Calculated properties

When Mn2FeAl3 in P4/mmm is calculated with DFT (PBEsol), the lattice parameter along the a axis is 2.834 Å, the lattice parameter c is 9.072 Å, the calculated density is 5.623 g/cm^3, the average nearest-neighbor distance is 2.486 Å and the smallest interatomic separation is 2.430 Å.

We ran DFT (r2SCAN) on a neutral Sn vacancy (4-fold site) in Sr2Rh4Sn3Sb in P-4m2 (30-atom cell) and found that its mean radial shift ⟨Δr⟩ of the defect's first neighbours (negative if inward) is -0.018 Å and its maximum change in position of a host atom is 0.100 Å.

We ran DFT (PBEsol) on a Ni-for-Cr substitution in CrPt5 in Amm2, No. 38 (1/6 substitution) and found that its energy of substitution is 0.71 eV.

We ran DFT (PBEsol) on the (11-20) surface of Ba2CuPPd6 in R-3m, No. 166 (10.2 Å slab) and found that its electron work function is 3.80 eV.

When IrZr in P21/m, No. 11 is calculated with DFT (r2SCAN), the mean density of states in a window of roughly ±0.4 eV centred on EF is 0.398 states/eV per atom.

When a (110) thin film of Fe5O8 (≈10-Å-thick layer) is calculated with DFT (PBEsol), the net spin moment is 1.23 μB/atom.

We ran hybrid DFT (HSE06) on the (100) surface of Au2BaGaSi in P4/nmm, No. 129 (4.5 Å slab) (remark: doubtful) and found that its mean density of states in a window of roughly ±0.2 eV centred on EF is 0.298 states/eV per atom.

When La6PdIn2 in P-62m is calculated with HISS, the average volume per atom is 32.8 A^3/atom.

We ran MS-B86bl on a Sc-for-Sr substitution (7-fold site) in HgPb2Sr4 in R-3m, No. 166 (1/16 substitution) (remark: doubtful: it includes the strain energy of another functional's geometry) and found that its energy of substitution is 1.12 eV.

We ran DFT (r2SCAN) on a two-dimensional structure of Hf4S4Se6Zr and found that its CBM depth below vacuum is 5.05 eV.

When the (010) surface of FeO3Sr2 in Immm, No. 71 (7.6 Å slab) is calculated with hybrid DFT (HSE06) (remark: doubtful: it includes the strain energy of another functional's geometry), the surface energy γ is 1.25 J/m2.

When a Bi-for-Ir substitution in L10 IrNb (1/16 substitution) is calculated with optB88-vdW (remark: doubtful: it includes the strain energy of another functional's geometry), the energy of substitution is 2.28 eV.

We ran HSEsol on the (100) surface of N4NbZr4 in I4/m, No. 87 (7.1 Å slab) and found that its electron work function is 2.39 eV.

We ran DFT (r2SCAN) on the (110) surface of HfNH in F-43m (5.2 Å film) and found that its ionization potential (IP) is 4.85 eV.

When the (100) surface of BaAg4Sb2 in P42/mnm (4.2 Å film) is calculated with r2SCAN+SOC, the electron work function is 3.95 eV.

When the neutral O interstitial in Mg3S5Te3Zn5 in P3m1, No. 156 (48-atom supercell, referenced to the pure elements) is calculated with DFT (r2SCAN), the energy of formation is -2.03 eV.

When a Se-for-Te substitution in RuTe2Zr6 in P31m, No. 157 (1/6 substitution) is calculated with DFT (PBEsol), the mean density of states in a window of roughly ±0.4 eV centred on EF is 0.796 states/eV per atom.

We ran MGGAC on PPu2Sb in P4/mmm, No. 123 and found that its net spin moment is 2.49 μB/atom.

We ran DFT (r2SCAN) on Ge2P2PdSi in P1, No. 1 and found that its average volume per atom is 18.2 A^3/atom.

When Co12P7Zr2 in P-6, No. 174 is calculated with DFT (r2SCAN) (remark: doubtful: the average over energy may be far from the value at the Fermi level itself, and can even change the other way), the spin polarisation near the Fermi level is 14.78 %.

We ran optB88-vdW on a (100) thin film of Fe10Si (roughly 10 Å in thickness, outermost Fe sites occupied by Co) and found that its calculated energy band gap is 0.00 eV.

When IrO6Sc2 in P42/mnm, No. 136 is calculated with DFT (PBEsol) (remark: without LO-TO splitting), the highest-frequency Γ mode without LO–TO splitting is 754 1/cm.

When the (11-20) surface of CuGdO2 in R-3m, No. 166 (5.4 Å slab) is calculated with PBEsol+SOC, the net spin moment is 1.74 μB/atom.

When the (110) surface of Bi2SnZn in I-42d, No. 122 (4.6 Å slab) is calculated with r2SCAN+SOC, the ionization potential (IP) is 4.40 eV.